SG4 run on ZnV2O6 (space group C2), Pd substituting for Zn, 1 in 4 (remark: doubtful: it includes the strain energy of another functional's geometry) finished: substitution energy E_sub = 2.33 eV
r2SCAN run on VCuAl (space group P4/nmm), Zr substituting for V, 1 in 8 finished: substitution energy E_sub = 1.21 eV
HSE06 run on ZnRh₂Sr₃ (space group R3̄c), Ca(Sr) defect, 1-in-12 replacement finished: substitution energy E_sub = -0.07 eV
r²SCAN+rVV10 run on SnHfSr₂O₆ (space group P2₁/c), Nb(Hf) defect, 1-in-4 replacement finished: substitution energy E_sub = 3.47 eV
r2SCAN run on brownmillerite dicalcium aluminate, Pd(Al) defect (4-fold site), 1-in-8 replacement finished: substitution energy E_sub = 8.93 eV
MACE-MPA-0 (machine-learned potential) run on In₄HfMg₃ (space group C2/m), Pb(Mg) defect (next to 4 Hf and 8 In), 1-in-12 replacement finished: substitution energy E_sub = 0.58 eV
r2SCAN run on 2H-aluminum nitride, Au(Al) defect, 1-in-36 replacement finished: substitution energy E_sub = 8.66 eV
PET-OMAD-S (machine-learned potential) run on Sb₄AsTe₇ (space group P3̄m1), P(As) defect, 1-in-4 replacement (remark: doubtful: it includes the strain energy of another functional's geometry) finished: substitution energy E_sub = 0.47 eV
OFR2 run on Ni3Al8 (space group C2/m), Au substituting for Ni (next to 12 Al), 1 in 9 (remark: doubtful: it includes the strain energy of another functional's geometry) finished: substitution energy E_sub = 0.75 eV
PBEsol run on Ru₁₂W (space group Im3̄), Au(Ru) defect, 1-in-24 replacement finished: substitution energy E_sub = 0.54 eV
r2SCAN run on α′-InAg₃, Li(In) defect, 1-in-8 replacement (remark: doubtful) finished: substitution energy E_sub = -0.59 eV
vdW-DF2 run on In₇Ni₃ (space group Im3̄m), Mg(In) defect (4-fold site), 1-in-28 replacement (remark: doubtful: it includes the strain energy of another functional's geometry) finished: substitution energy E_sub = -0.62 eV
r2SCAN run on AlFeSr₂O₆ (space group P4/mmm), Si(Al) defect, 1-in-4 replacement finished: substitution energy E_sub = -0.73 eV
r²SCAN+rVV10 run on AuCu (space group R-3m), Cd substituting for Au, 1 in 16 finished: substitution energy E_sub = -0.09 eV
HSE06 run on L12 AgPt₃, Li(Pt) defect, 1-in-24 replacement (remark: doubtful) finished: substitution energy E_sub = -1.10 eV
r²SCAN+SOC run on ordered InP₀.₂As₀.₆Sb₀.₂ (space group C2), S(As) defect (site 2 of 3), 1-in-9 replacement (remark: doubtful: it includes the strain energy of another functional's geometry) finished: substitution energy E_sub = 0.17 eV
optB88-vdW run on Al₅FeSc (space group P4/mmm), Os(Fe) defect, 1-in-4 replacement (remark: doubtful: it includes the strain energy of another functional's geometry) finished: substitution energy E_sub = -0.43 eV
GAM run on infinite-layer CuSrO₂ (space group P4/mmm), Si(Cu) defect, 1-in-8 replacement (remark: doubtful: it includes the strain energy of another functional's geometry) finished: substitution energy E_sub = -6.28 eV
r2SCAN run on Al₂In₄N₃P₃ (space group Cm), Se(P) defect (next to 2 Al and 2 In), 1-in-9 replacement finished: substitution energy E_sub = -0.74 eV
PET-OMat-S (machine-learned potential) run on TiCoPdGa (space group I-4m2), Zn substituting for Ga, 1 in 8 finished: substitution energy E_sub = 0.38 eV
PET-OMAD-S (machine-learned potential) run on Ta₈Ge₅ (space group R3̄m), Si(Ge) defect (12-fold site), 1-in-10 replacement finished: substitution energy E_sub = -0.57 eV
r2SCAN run on LaThPt4Si4 (space group C2/m), As substituting for Si (site 2 of 2), 1 in 12 finished: substitution energy E_sub = -0.43 eV
optB88-vdW run on AgBC₄N₄ (silver tetracyanoborate) (space group P4̄3m), Y(Ag) defect, 1-in-4 replacement (remark: doubtful: it includes the strain energy of another functional's geometry) finished: substitution energy E_sub = -1.99 eV
r2SCAN run on In₈AuLa₂ (space group P4/mmm), Gd(La) defect, 1-in-8 replacement finished: substitution energy E_sub = 0.43 eV